DFT results

α-cristobalite SiO2(101) with 4.9 single silanols per nm², etch step (*O)3ZrF + HF(g) → (*O)2ZrF2···*OH (HF adding across the Zr-O back bond; Zr in place of the reacting Si atom), 1.63 nm² cell by r2SCAN+rVV10 => slab valence band maximum (VBM) including surface states, relative to vacuum, before reaction -8.23 eV, position of the slab's lowest empty level prior to reaction, with the vacuum level set to zero -1.77 eV, μ_⊥(TS) − μ_⊥(initial surface) per cell, positive toward the vacuum -0.13 e Å
Si(100)-(2×1), with one H on each dimer atom, reaction Si-H* + Si2H6 → Si-SiH3* + SiH4 (ligand exchange on a hydrogen-ended surface), 1.18 nm² cell by r2SCAN+rVV10 (remark: its k-points omit Γ, so the gap may be too wide) => highest occupied orbital energy E_HOMO of the unreacted slab (vacuum level at zero) -5.25 eV, slab ε_LUMO referenced to the vacuum level (before reaction) -3.56 eV, position of the slab's highest filled level on the vacuum scale following the reaction and release of any volatile product -5.27 eV